Simulation summary

Crystal; Space group; Method; Remark; Result
AgCrGeS4; Pm; r2SCAN meta-GGA; -; "largest atomic moment 2.66 μB; magnetisation 0.00 T; lead of parallel spins over the best other order -38 meV per magnetic atom"
tetragonal Al3Re2Ge; #99; r2SCAN meta-GGA; -; "largest atomic moment 0.25 μB; magnetisation 0.09 T; size of the spin polarisation at Fermi level 62 %; lead of parallel spins over the best other order 6 meV per magnetic atom"
cubic Cd3Zr; #221; r2SCAN meta-GGA; the magnetic order is undecided; "largest atomic moment 0.34 μB; magnetisation 0.00 T; size of the spin polarisation at Fermi level 0.0 %; lead of parallel spins over the best other order -3 meV per magnetic atom"
CrAsS; Pmn21; r2SCAN+rVV10; -; "largest atomic moment 2.78 μB; magnetisation 0.66 T; lead of parallel spins over the best other order 6 meV per magnetic atom"
rhombohedral CrYF6; #148; r2SCAN+U; -; "largest atomic moment 2.39 μB; magnetisation 0.00 T; lead of parallel spins over the best other order -1 meV per magnetic atom"
tetragonal Cu2CsS2; #140; r2SCAN+rVV10; -; "largest atomic moment 0.05 μB; magnetisation 0.01 T; size of the spin polarisation at Fermi level 14 %; lead of parallel spins over the best other order 0.5 meV per magnetic atom"
orthorhombic Sn2CoY; #63; r2SCAN meta-GGA; -; "largest atomic moment 0.95 μB; magnetisation 0.00 T; size of the spin polarisation at Fermi level 0.0 %"
UCo3B2; P6/mmm; r2SCAN meta-GGA; -; "largest atomic moment 1.69 μB; magnetisation 0.30 T; size of the spin polarisation at Fermi level 17 %; lead of parallel spins over the best other order 32 meV per magnetic atom"
cubic Be4CuV; #216; r2SCAN meta-GGA; -; "largest atomic moment 2.01 μB; magnetisation 0.00 T; size of the spin polarisation at Fermi level 0.0 %; lead of parallel spins over the best other order -11.3 meV per magnetic atom"
NdCo2Ru2B4; P-4; r2SCAN+rVV10; 4f moments left out; "largest atomic moment 0.81 μB; magnetisation 0.00 T; size of the spin polarisation at Fermi level 0.0 %; lead of parallel spins over the best other order -7 meV per magnetic atom"
Zr2Tc; I4/mmm; r2SCAN meta-GGA; the magnetic order is undecided; "largest atomic moment 0.24 μB; magnetisation 0.00 T; size of the spin polarisation at Fermi level 0.0 %; lead of parallel spins over the best other order -3.1 meV per magnetic atom"
orthorhombic CuCoMnGe2; #51; r2SCAN meta-GGA; -; "largest atomic moment 3.22 μB; magnetisation 0.00 T; size of the spin polarisation at Fermi level 0.0 %; lead of parallel spins over the best other order -53 meV per magnetic atom"